Computed values

A Hf atom (bonded to 4 Cl, and to F of the surface) of intact adsorbed HfCl4 on (101) facet of SiO2 in the α-cristobalite phase capped with 4.9 F per nm² (surface concentration Γ = 0.61 nm⁻²) was studied in PBEsol ΔSCF on r2SCAN+rVV10 geometries (remark: not checked against measurements; less sure for a transition metal in a compound), where its XPS chemical shift of Hf 4f7/2 vs. Hf bonded to 4 Cl in HfCl4(g) equals -0.64 eV. Within r2SCAN+rVV10//rev-vdW-DF2, the reaction Al(CH3CH(CH2)CH3)2(dmap)* → Al(CH3CH(CH2)CH3)2* + dmap* on Al-terminated θ-CuAl2(001) (dmap: 1-dimethylamino-2-propoxide) (remark: this method puts whole depositions too far uphill) is found to have a Δ_rE for separately adsorbed species of -0.11 eV. Within harmonic transition-state theory on rev-vdW-DF2, the reaction Ir(acac)(CO)2* → Ir(acac)(CO)* + CO* on Ir(111) precovered with 7.4 Si per nm² (1.61 nm² cell, acac: acetylacetonate) (remark: this method missed its lab check on clean surfaces' barriers; only an estimate, as no saddle converged; may be too fast, as any rise to the separated fragments isn't counted) is found to have a log10 k_fwd (s⁻¹) at 200 °C of 7.6, a log10 k_fwd (s⁻¹) at 300 °C of 8.6, a log10 k_fwd (s⁻¹) at 400 °C of 9.4 and a log10 of the reaction probability per incident gas molecule at 300 °C of 0.0. the gas-phase reaction CH2CHC(O)CHCHCCH → CH2CHCO + CHCHCCH was studied in a collision-limit estimate on CCSD(T)//PBE0-D3(BJ) with Lindemann falloff (remark: not checked against measurements), where its log₁₀ k_ub (s⁻¹), upper bound at T = 300 °C and p(N2) = 100 Pa equals -16.7. An O atom (neighbours Zn at 1.83 Å (which has 3 O), Zn at 1.90 Å (4 O), Zn at 1.94 Å (4 O); 2.76 Å from the defect) at an O vacancy holding one H (charge +1; as H on metal; the missing O was bonded to 1 Ga and 2 Zn; nearest metals Ga at 1.9 Å, Zn at 2.0 Å, Zn at 2.6 Å, Zn at 2.8 Å and Zn at 2.9 Å) in amorphous Ga-Zn oxide (Ga:Zn = 1:5) was studied in LAK on r2SCAN geometries (remark: such values missed their lab check; a learned potential made the glass; includes a lasting rearrangement of the glass), where its C_Q (e²qQ/h) of ¹⁷O equals 3.96 MHz and its quadrupolar asymmetry equals 0.59. the gas-phase reaction TiBr4 + H2 → TiHBr3 + HBr was studied in transition-state theory on ωB97M(2)//PBE0-D3(BJ) (remark: not checked against measurements), where its log10 of the rate per molecule in s⁻¹ at a co-reactant partial pressure of 100 Pa and 200 °C equals -15.7, its log10 of the rate per molecule in s⁻¹ at a co-reactant partial pressure of 100 Pa and 300 °C equals -12.1 and its log10 of the rate per molecule in s⁻¹ at a co-reactant partial pressure of 100 Pa and 400 °C equals -9.5. Within r2SCAN + T-matrix and Boltzmann transport, the Au_C defect in 4H-SiC (space group P6_3mc) (4H, hex. C site, net charge +3, 1E+20 defects/cc, excl. free-carrier scattering) (remark: this method missed its lab check on dopants that give free carriers; the defect's scattering is probably a little low) is found to have a mean phonon relaxation rate due to defect scattering at 2 THz of 73 ns⁻¹, a mean phonon relaxation rate due to defect scattering at 3 THz of 62 ns⁻¹, a mean phonon relaxation rate due to defect scattering at 4 THz of 25 ns⁻¹, a mean phonon relaxation rate due to defect scattering at 6 THz of 37 ns⁻¹, a mean phonon relaxation rate due to defect scattering at 8 THz of 110 ns⁻¹ and a mean phonon relaxation rate due to defect scattering at 12 THz of 140 ns⁻¹. Si–C bond oxidation by H2SO5 in aqueous solution for the SiF3-CH3 cluster model of low-k organosilicate glass (3 further explicit waters, etchant at 1 mol/L, its parts already together, an alternative to the lowest path found, one-step oxidation) was studied in LC-ωPBE-D3(BJ)/SMD//B3LYP-D4 (remark: this method missed its lab check), where its activation free energy at 25 °C (largest rise from the reactants or any earlier minimum) equals 189.6 kJ/mol. An In atom (bonded to 6 O; 3.42 Å from the defect) at an O vacancy (charge +2; the missing O was bonded to 3 In and 1 Zn; nearest metals Zn at 1.9 Å, In at 2.3 Å, In at 2.4 Å, In at 2.6 Å and In at 3.4 Å) in amorphous In-Ga-Zn oxide (In:Ga:Zn = 3:1:2) was studied in HSE06 on r2SCAN geometries (remark: such values missed their lab check, which had only other elements; a learned potential made the glass; includes a lasting rearrangement of the glass), where its QCC C_Q for In-115 equals 250 MHz. Within RPBE//rev-vdW-DF2, Ru(cymene)(chd) adsorbed on Ru(10-15) (chd: 1,3-cyclohexadiene, cymene: p-cymene) (remark: the same calculation in rev-vdW-DF2 missed its lab check) is found to have a surface binding energy of the adsorbate, E_b (negative if bound) of -2.05 eV and a formation energy referenced to solid Ru and gas-phase CH4 and H2 of 16.29 eV. Within PBEsol, wurtzite BeO alloyed with Mg at 16.7% of the cation sites (fully relaxed, single Be40Mg8O48 SQS) (remark: not checked against measurements) is found to have a lattice constant a of 2.797 angstrom and a c-axis lattice constant of 4.472 angstrom. the acid dissociation [Zn(NH3)2(H2O)4]²⁺ ⇌ [Zn(NH3)2(OH)(H2O)2]⁺ + H2O + H⁺ in water was studied in ωB97M-V/C-PCM//B3LYP-D4 with no outer waters and a literature proton hydration energy (remark: the same calculation in ωB97M-V/SMD missed its lab check), where its negative base-10 logarithm of the acid dissociation constant at 25 °C equals 5.9. Within PBEsol, indium as a solute on the (110) face of Mo (space group Im-3m) ((5 4 -1) vicinal slab, no reconstruction, steps ∥ [1-11], terraces 11.5 Å across, 1 In/8.1 Å of step, In-for-Mo substitution at the step edge) (remark: converged only to about 0.04 eV) is found to have a work-function shift Δφ with respect to the clean surface of 0.02 eV. Within r2SCAN, a Zn atom (bonded to 4 O; 2.48 Å from the defect) at interstitial H (charge -1; as H on metal; nearest metals Zn at 1.7 Å, In at 2.0 Å, Zn at 2.5 Å, Ga at 3.1 Å and Zn at 3.1 Å) in amorphous indium gallium zinc oxide with an atomic ratio of In:Ga:Zn = 1:1:2 (remark: not checked against measurements; a learned potential made the glass; usually not the lowest form at this charge; without the cell's charged background, about 0.2 eV higher per unit of positive charge; with the core hole its sign may differ) is found to have an initial-state Zn 1s core-level binding energy shift relative to the Zn average in the defect-free film of -0.16 eV and an initial-state Zn 1s core-level shift (CLS) from the same atom's binding energy in the pristine structure of -0.04 eV. Within r2SCAN+rVV10, an inhibitor layer of 3-hexyne (bound by hexyne → C6H9* + ½ H2) on bare Co(0001) (1.47 nm² cell) (remark: this method missed its lab check on layers' densities and losses) is found to have a saturation coverage, until sites run out or further molecules gain over 2.0 eV less than the first of 3.4 molecules per nm². The reaction MoCl5 → MoCl4* + Cl* at a full inhibitor layer of butyl(dimethylamino)dimethylsilane (bound by SiMe2(nBu)(NMe2) → SiC8H20N* + ½ H2; 2.0 per nm²), less one molecule per cell, on clean W(110) (surface cell area 1.48 nm², p = 10 Pa) was studied in transition-state theory on r2SCAN+rVV10 (remark: not checked against measurements; from a constrained structure, not a true saddle; other bonds change too; the product can fall back, so it assumes a further step that takes 1 s; with estimated vibrations), where its log₁₀ of the net reaction rate per surface site (s⁻¹) at 250 °C, side reactions ignored equals 3.1, its log₁₀ of the net reaction rate per surface site (s⁻¹) at 400 °C, side reactions ignored equals 2.6 and its log₁₀ of the net reaction rate per surface site (s⁻¹) at 550 °C, side reactions ignored equals 2.4. Within r2SCAN, the C_i defect in α-Al2O3 (total magnetization (μB): 1 for q = +3, 0 for q = +2) (remark: the same atoms are lower as another defect; such barriers missed their lab check, and real ones can be far lower) is found to have a classical barrier for electron capture at charge state +3 (configuration-coordinate diagram) of 2.36 eV, a Marcus-theory energy barrier to electron capture, initial charge +3 of 0.99 eV, a classical barrier for hole capture at charge state +2 (configuration-coordinate diagram) of 0.06 eV and a non-radiative hole-capture barrier by Marcus theory, starting from charge state +2 of 0.07 eV. SiBr3N(CH3)2* → N(CH3)2* + SiBr3* on TiSi(210) (Si-term., b < c < a) was studied in harmonic transition-state theory on optB88-vdW//rev-vdW-DF2 (remark: the same calculation in rev-vdW-DF2 missed its lab check on barriers), where its log10 k_fwd (s⁻¹) at 200 °C equals 0.7, its log10 k_fwd (s⁻¹) at 300 °C equals 2.7, its log10 k_fwd (s⁻¹) at 400 °C equals 4.2, its log10 of the site-normalized backward rate constant in s⁻¹ at unit coverages, 300 °C equals -7.0 and its log10 of the reaction probability per incident gas molecule at 300 °C equals -5.4. Within r2SCAN+rVV10, a RhAl(110)/Pca2_1-HfO2(001)/RhAl(110) heterostructure under short-circuit boundary conditions (8 cation planes thick, CsCl-type RhAl strained to fit the film, abrupt single-domain model, polarization counted from cubic fluorite, at the interface that the polarization points toward) (remark: not checked against measurements) is found to have a surface density of contacts between the film's Hf and the electrode's Rh of 14.0 per nm², a length of the shortest contact between hafnium in the film and rhodium in the electrode of 2.75 angstrom, a mean contact distance d(Hf_film–Rh_electrode) of 3.14 angstrom, a surface density of contacts between the film's Hf and the electrode's Al of 14.0 per nm², a length of the shortest contact between hafnium in the film and aluminum in the electrode of 2.92 angstrom and a mean contact distance d(Hf_film–Al_electrode) of 3.14 angstrom. intermetallic SrPtIn4 (space group Cmcm) (r2SCAN-optimized geometry with lattice parameters a < c < b) was studied in r2SCAN with spin–orbit coupling + Boltzmann transport with a constant mean free path (remark: not checked against measurements), where its transverse Lorentz-force magnetoresistance Δρ/ρ (mean over three axes, B × MFP = 100 T nm) equals 3.5 %, its transverse Lorentz-force magnetoresistance Δρ/ρ (mean over three axes, B × MFP = 1000 T nm) equals 74 %, its longitudinal orbital MR (three-axis average, field × mean free path = 100 T nm) equals 0.95 % and its longitudinal orbital MR (three-axis average, field × mean free path = 1000 T nm) equals 17 %. aqueous [VF(OH)(H2O)4]⁺ (octahedral, triplet) was studied in B3LYP-D4/C-PCM with no outer waters, where its d(V–F) equals 1.851 angstrom, its V–O distance to the hydroxido ligand equals 1.844 angstrom, its min. V–water bond length equals 2.111 angstrom and its longest V–OH2 bond length equals 2.146 angstrom. the gas-phase dissociative ionization e⁻ + GaEtCl → GaCl + C2H5⁺ + 2 e⁻ was studied in PBE0-D3(BJ)//ωB97X-D3(BJ) (remark: not checked against measurements), where its thermochemical threshold at 0 K equals 8.88 eV. A Zn atom (neighbours O at 1.92, 1.99, 2.02 and 2.19 Å; nearest metal Zn at 2.88 Å; 1.98 Å from the defect) at an O vacancy (charge +1; the missing O was bonded to 2 In and 2 Zn; nearest metals Zn at 1.9 Å, Zn at 2.0 Å, In at 2.4 Å, In at 2.5 Å and Ga at 3.3 Å) in amorphous indium gallium zinc oxide with an atomic ratio of In:Ga:Zn = 2:1:1 was studied in HSE06 on r2SCAN geometries (remark: a learned potential made the glass; it may ionize in a larger cell; this form is never the stable one in HSE06), where its local s spin magnetization inside the PAW sphere equals 0.017 electrons, its atomic p spin population (PAW sphere) equals 0.012 electrons and its d-orbital spin population in the atom's PAW sphere equals 0.006 electrons. a bilayer of H-MoSTe (Te-Mo-S from the bottom) on WSe2 in AbA CaC stacking (sites lettered from the bottom, anions in capitals, strained to a common lattice) was studied in optB86b-vdW (remark: not checked against measurements), where its electrostatic potential jump from the vacuum below to the vacuum above equals -1340.3 mV, its frequency of the shearing vibration between rigid layers equals 16.0 cm⁻¹ and its ω_LBM (rigid layers) equals 26.4 cm⁻¹.